Calculations on the reaction Hf(NMe2)4 → Hf(NMe2)3* + NMe2* (dissociative adsorption) on (2×1)-O/W(110) with 1/2 ML of O at 3-fold sites (cell cross-section 1.13 nm² parallel to the surface) with r2SCAN+rVV10 (remark: not checked against measurements) yield an overall reaction energy, from the separated reactants to the product of -3.28 eV and a reaction energy relative to the separated reactants, product at the best site found of -3.62 eV. With ωB97M-V//r2SCAN+rVV10, we obtain for the reaction O-H* + Ru(EtCp)(dmpd) → O-Ru(EtCp)* + Hdmpd (Ru(EtCp)(dmpd) = (2,4-dimethylpentadienyl)(ethylcyclopentadienyl)ruthenium) on amorphous Al2O3 with 7.2 OH/nm² (cell footprint 1.11 nm²) (remark: not checked against measurements; one patch of a glass that a learned potential made; the slab has a lower form) a reaction energy from the separated reactants to the adsorbed products of -0.33 eV, a net reaction energy with reactants and products at infinite separation of 0.51 eV and a product desorption energy of 0.84 eV. Calculations on the reaction Co(CH2CHCH)* → Co* + CH2CHCH* on Al/Co-terminated CoAl(110) with rev-vdW-DF2 (remark: this method puts whole depositions too far uphill; the program warned about an electronic state) yield a ΔE_rxn (species adsorbed separately) of -0.11 eV. With r2SCAN+rVV10//rev-vdW-DF2, we obtain for the reaction Co(C2H5)Cl* → Co(C2H4)Cl* + H* on Co(0001) (remark: this method puts whole depositions too far uphill) a ΔE_rxn (species adsorbed separately) of -0.41 eV. Calculations on the reaction BOC(CH3)(CHC(CH3)(O))* → acac* + B* on Ni(111) (acac: acetylacetonate) with optB88-vdW//rev-vdW-DF2 (remark: not checked against measurements) yield a ΔE_rxn (species adsorbed separately) of 1.10 eV. With rev-vdW-DF2, we obtain for CH3CH2CH3(ads) → CH3CH2CH2(ads) + H(ads) on Si-terminated RhSi(011) (MnP type, axes b < a < c) (remark: not checked against measurements) a ΔE_rxn (species adsorbed separately) of -0.29 eV. Calculations on the reaction Si-C + H2O → Si-OH + H-C of one molecule with one Si-C bond in amorphous SiBCN with 8% H (modelled as Si28B24N54C8H10) (at one 1.97 Å bond picked for a low product, with the attacked Si bonded to 3 N and 1 C, and the leaving C to 4 Si at angles of 94°, 115° and 116° to the bond) with r2SCAN+rVV10 (remark: this method missed its lab check on reaction energies; the glass is a bond-switching model; other bonds change too; this glass's gap and easiest reactions may be those of defects; the molecule splits at another bond first) yield a Δ_rE relative to the infinitely separated molecule and glass, negative if exoergic of -1.57 eV. With optB88-vdW//rev-vdW-DF2, we obtain for the ALD surface step BH3* + Cl* → BH2* + HCl* on Rh(111) with 4.0 nm⁻² of preadsorbed Cl (1.01 nm² of surface per periodic cell) (remark: not checked against measurements; an adsorbed state may be short-lived) a ΔE_rxn (species adsorbed separately) of 0.94 eV. Calculations on the reaction O-H* + HfCp2Me2 → O-Hf(C5H5)Me2* + CpH (HfCp2Me2 = bis(cyclopentadienyl)dimethylhafnium) at a full inhibitor layer of (dimethylamino)trimethylsilane (bound by SiMe3(NMe2) + H* → SiC3H9* + C2H7N; 2.5 per nm²), less one molecule per cell, on amorphous HfO2 with 6.7 OH/nm² (cell footprint 1.19 nm²) with HSE06-D3(BJ)//r2SCAN+rVV10 (remark: not checked against measurements; one patch of a glass that a learned potential made) yield a reaction energy from the separated reactants to the adsorbed products of -1.34 eV and a net reaction energy with reactants and products at infinite separation of -0.90 eV. Calculations on the reaction N-H* + Hf(OtBu)4 → N-Hf(OtBu)3* + tBuOH (Hf(OtBu)4 = tetrakis(tert-butoxo)hafnium) on amorphous Si3N4 with 4.3 NH2 and 4.3 NH per nm² (2.33 nm² cell) with rev-vdW-DF2//r2SCAN+rVV10 (remark: not checked against measurements; its edge-sharing tetrahedra may be unusually reactive; one patch of a glass that a learned potential made; the slab has a lower form) yield a reaction energy from the separated reactants to the adsorbed products of -0.96 eV, a net reaction energy with reactants and products at infinite separation of -0.39 eV and a product desorption energy of 0.57 eV. With RPBE//r2SCAN+rVV10, we obtain for the reaction PH2* + H* → PH* + H2(g) (elimination from an adsorbed fragment; the group's H leaves with the other site's H, and its P atom bonds to that site) at neighbouring atoms of two dimers in one row (Ge-PH2 and Ge-H) on 2×1-reconstructed Si(001), otherwise H-terminated (cell cross-section 2.36 nm² parallel to the surface) (remark: not checked against measurements) a reaction energy with products at infinite separation of 1.11 eV, an E_rxn, adsorbed final state, no desorption of 1.13 eV and an E_des of the gaseous product of -0.02 eV. Calculations on the reaction Sn-O + HF → Sn-F + H-O of one molecule with one Sn-O bond in SnO2 with an amorphous structure (typical-bond average, N = 3) with r2SCAN on r2SCAN+rVV10 geometries (remark: the same calculation in r2SCAN+rVV10 missed its lab check on reaction energies; a learned potential made the glass; the search is unsure in glasses with a metal; many such bonds gave no path; at some sites the attacked bond doesn't fully break) yield a Δ_rE relative to the infinitely separated molecule and glass, negative if exoergic of 0.42 eV. With optB88-vdW//rev-vdW-DF2, we obtain for the splitting of CH3NC(CH2)NCH2* into CH3NC(CH2)N* and CH2* on the NiSi2(111) surface with silicon as the outermost layer (remark: not checked against measurements) a ΔE_rxn (species adsorbed separately) of 0.11 eV. With HSE06-D3(BJ)//r2SCAN+rVV10, we obtain for the reaction O-H* + SiMe2Cl2 → O-SiMe2Cl* + HCl (SiMe2Cl2 = dichlorodimethylsilane) on methyl-terminated amorphous SiO2 with residual OH (2.8 Si-CH3 and 1.4 OH per nm²), a model of SiOCH (cell footprint 1.45 nm²) (remark: not checked against measurements; one patch of a glass that a learned potential made; the slab may have a lower form) a reaction energy from the separated reactants to the adsorbed products of -0.83 eV, a net reaction energy with reactants and products at infinite separation of -0.49 eV and a product desorption energy of 0.33 eV. Calculations on the elementary step COH* + * → CO* + H* on Ru(10-11) with r2SCAN+rVV10//rev-vdW-DF2 (remark: not checked against measurements) yield a ΔE_rxn (species adsorbed separately) of -0.64 eV. With optB88-vdW//rev-vdW-DF2, we obtain for the reaction CpH* → (Cp)* + H* on Al-terminated RuAl(100) (remark: not checked against measurements) a ΔE_rxn (species adsorbed separately) of 0.01 eV. Calculations on the reaction CH2C* → CHC* + H* on Co/Si-terminated CoSi(100) with optB88-vdW//rev-vdW-DF2 (remark: not checked against measurements) yield a ΔE_rxn (species adsorbed separately) of 0.62 eV. With rev-vdW-DF2//r2SCAN+rVV10, we obtain for the reaction Sn (second layer) + Si (top layer) → Sn (top layer) + Si (second layer) (direct exchange between the top two layers; the two bonded atoms swap places directly, with no adatom or vacancy to help) on Cl-covered Si(001)-2×1 (2.36 nm² cell) (remark: not checked against measurements) a reaction energy of -0.01 eV. Calculations on the reaction Cu(dmap)* → Cu(CH3N(CH3)CH2C(CH3)O)* + H* on Al-terminated θ-CuAl2(001) (dmap: 1-dimethylamino-2-propoxide) with rev-vdW-DF2 (remark: this method puts whole depositions too far uphill) yield a ΔE_rxn (species adsorbed separately) of 0.52 eV. With RPBE//r2SCAN+rVV10, we obtain for the reaction As (second layer) + Si (top layer) → As (top layer) + Si (second layer) (direct exchange between the top two layers; the two bonded atoms swap places directly, with no adatom or vacancy to help) on clean Si(001)-2×1 with +3.0% in-plane biaxial strain (cell cross-section 2.51 nm² parallel to the surface) (remark: not checked against measurements; a bare dimer is flat rather than buckled in some state; a structure isn't fully relaxed; its electronic state is in doubt; on this stretched face a flat dimer may be lower) a reaction energy of -0.48 eV. Calculations on the elementary step CH2CHCC* + * → CHCHCC* + H* on Mo(110) with optB88-vdW//rev-vdW-DF2 (remark: not checked against measurements) yield a ΔE_rxn (species adsorbed separately) of -0.32 eV. Calculations on the decomposition of adsorbed cyclo[CH(SiI)CHCHCHCH] into the adsorbates cyclo[CH(Si)CHCHCHCH] and I on ScSi(010) terminated by Sc and Si (unit cell with c < a < b) with RPBE//rev-vdW-DF2 (remark: not checked against measurements; the program warned about an electronic state) yield a ΔE_rxn (species adsorbed separately) of -1.34 eV. With rev-vdW-DF2, we obtain for the reaction cyclo[CH2CH2CH2CH2CHCH]* → cyclo[CH2CH2CH2CHCHCH]* + H* on Si-terminated Mo5Si3(110) (remark: not checked against measurements) a ΔE_rxn (species adsorbed separately) of 0.19 eV. With optB88-vdW//rev-vdW-DF2, we obtain for *SiHBr2 → *SiBr2 + *H on NbSi2(10-12) (Si-terminated) (remark: not checked against measurements) a ΔE_rxn (species adsorbed separately) of -0.24 eV. With r2SCAN+rVV10//rev-vdW-DF2, we obtain for SiClF(ads) → SiCl(ads) + F(ads) on Ni-terminated δ-Ni2Si(100) (axes b < a < c) (remark: not checked against measurements) a ΔE_rxn (species adsorbed separately) of 0.86 eV. With r2SCAN+rVV10//rev-vdW-DF2, we obtain for the decomposition of chemisorbed or physisorbed Al(CH3)Cl to surface-bound Al(CH3) and Cl on Al/Sc-terminated Al3Sc(111) (remark: this method puts whole depositions too far uphill) a ΔE_rxn (species adsorbed separately) of -0.02 eV. With rev-vdW-DF2, we obtain for the dissociation of BHN(C(CH3)(NCH3))(CH3)* into Me-amd* and BH* on Ir(111) (Me-amd: N,N'-dimethylacetamidinate) (remark: not checked against measurements) a ΔE_rxn (species adsorbed separately) of 0.00 eV. Calculations on the reaction AlF2I* → AlF2* + I* on Al-terminated γ-TiAl(110) with r2SCAN+rVV10//rev-vdW-DF2 (remark: this method puts whole depositions too far uphill; the slab's lower magnetic state isn't used) yield a ΔE_rxn (species adsorbed separately) of 0.34 eV. With HSE06-D3(BJ)//r2SCAN+rVV10, we obtain for the reaction SiH3Cl → SiH3* + Cl* on bare Si(100), with buckled dimers (p(2×2)) (1.18 nm² cell) (remark: not checked against measurements) a reaction energy from the separated reactants to the adsorbed products of -2.44 eV. Calculations on H atom transfer from adsorbed CHCHCH to the Si-terminated C54-TiSi2(111) surface, leaving CHCHC* with r2SCAN+rVV10//rev-vdW-DF2 (remark: not checked against measurements) yield a ΔE_rxn (species adsorbed separately) of 0.42 eV. With optB88-vdW//rev-vdW-DF2, we obtain for Ta(NH3)Br3* dissociation to Ta(NH2)Br3* + H* over ε-TaN(10-11) with N termination (remark: this method puts whole depositions too far uphill) a ΔE_rxn (species adsorbed separately) of -1.22 eV. With PBE0-D3(BJ) on r2SCAN+rVV10 geometries, we obtain for the reaction Si-O + NH3 → Si-NH2 + H-O of one molecule with one Si-O bond in organosilicate glass (SiCOH) with one methyl group to each Si (modelled as Si22C22O33H66) (at one 1.63 Å bond picked for a low transition state, with the attacked Si bonded to 3 O and 1 C, and the leaving O to 2 Si at an angle of 140° to the bond) (remark: the same calculation in r2SCAN+rVV10 missed its lab check on reaction energies; the glass is a bond-switching model) a Δ_rE relative to the infinitely separated molecule and glass, negative if exoergic of 0.30 eV.